Calculated properties

Within DFT (r2SCAN), the (110) surface of YPdGa2 [Cmcm] (ending in 2 Ga over Pd) is found to have an azimuthally averaged tensile surface stress of 0.3 N/m.
A V<sub>Al</sub> center in magnesium aluminate spinel [Fd-3m, #227] was studied in r²SCAN with HSE06 band edges, where its (-2/-3) charge transition level above the VBM equals 3.67 eV and its (-2/-3) charge transition level below the CBM equals 3.50 eV.
The (0001) surface of NbAu2 [P6/mmm] (ending in half a plane of Nb over 2 Au) was studied in DFT (r2SCAN), where its electron work function equals 4.4 eV.
Within hybrid DFT (HSE06), a Ba<sub>Rb</sub> center in VCu<sub>2</sub>RbS<sub>4</sub> [Ama2, #40] (remark: further charges may be stable) is found to have a (+1/0) charge transition level above the VBM of 1.18 eV and a (+1/0) charge transition level below the CBM of 0.97 eV.
Within r²SCAN with HSE06 band edges, a F<sub>O</sub> center in Cr<sub>2</sub>GaRbO<sub>8</sub> [C2/m, #12] (4i, frac. coords. 0.32 0 0.88, atomic μ fixed by the host's decomposition phases) (remark: further charges may be stable) is found to have a ΔH<sub>f</sub> (E<sub>F</sub> = E<sub>VBM</sub> + E<sub>g</sub>/2) of 0.66 eV.
Ni<sub>i</sub> migration in monoclinic zirconia (q=+2) was studied in DFT (r2SCAN) (remark: At the highest saddle the closed shell isn't the lowest electronic state; If the spin changes on the way, to 2 unpaired electrons, the barrier in r2SCAN could be as low as 3.06 eV; If the spin changes on the way, to 2 unpaired electrons, the barrier in HSE06 could be as low as 2.79 eV; this method missed its lab check), where its diffusion barrier in the (1 0 0) plane equals 3.71 eV.
Within PBE0, a Ga<sub>Hf</sub>-Al<sub>Zr</sub> pair in HZO [Pc, #7] (alloy in an ordered configuration) (remark: the host may rearrange around Al_Zr–Ga_Hf(0)) is found to have a complex binding energy for (Al<sub>Zr</sub>–Ga<sub>Hf</sub>) (q = 0) from Al<sub>Zr</sub> (q = 0) + Ga<sub>Hf</sub> (q = 0) (energy released on pairing) of 1.04 eV.
Within r²SCAN+rVV10 with HSE06 band edges, Sb on Sn's site in Zn2Sn2As3P [C2] (in the growth that favours it most) is found to have a defect formation energy of the +1 charge state for E<sub>F</sub> at the valence band edge of 0.43 eV, a defect formation energy of the 0 charge state for E<sub>F</sub> at the valence band edge of 1.35 eV and a defect formation energy of the -1 charge state for E<sub>F</sub> at the valence band edge of 2.63 eV.
Within r²SCAN+rVV10, Ca6CuN [C2/m] is found to have a nearest-neighbour Ca–N distance of 2.42 Å and a nearest-neighbour Ca–Cu distance of 2.86 Å.
La on Rh's site in LaRhO3 [Pnma] was studied in hybrid DFT (HSE06), where its (+1/0) charge transition level above the VBM equals 0.41 eV and its (+1/0) charge transition level below the CBM equals 1.72 eV.
a NiMg<sub>7</sub>O<sub>8</sub>(201) slab [P4/mmm, #123] (terminated by Mg<sub>2</sub>O<sub>2</sub> over MgNiO<sub>2</sub>, from the bulk band edges) was studied in hybrid DFT (HSE06), where its ionization energy equals 5.8 eV.
Within r²SCAN with HSE06 band edges, a Cl<sub>O</sub> center in ZnCaO<sub>2</sub> [Pna2<sub>1</sub>, #33] (4a (0.1, 0.14, 0.45), allowed μ<sub>i</sub> giving the lowest defect ΔH<sub>f</sub>) is found to have a defect formation energy of the +1 charge state for E<sub>F</sub> at the valence band edge of -1.77 eV and a defect formation energy of the 0 charge state for E<sub>F</sub> at the valence band edge of 2.00 eV.